Computed values

According to hybrid DFT (HSE06), BeLaBaO3F (P-6m2, No. 187) has a computed minimum vertical gap between the valence and conduction bands of 3.91 eV.
According to hybrid DFT (HSE06), BeBaSiO2F4 (P21, No. 4) has a computed minimum vertical gap between the valence and conduction bands of 7.68 eV.
At the hybrid DFT (HSE06) level, hexagonal perovskite Ta4Ba5O15 shows a computed minimum vertical gap between the valence and conduction bands of 4.67 eV, a density of 7.96 g/cm³ and an energy relative to the most stable decomposition products of -22 meV/atom.
According to hybrid DFT (HSE06), Co2MnFeS4 (I-4) has a computed minimum vertical gap between the valence and conduction bands of 2.54 eV.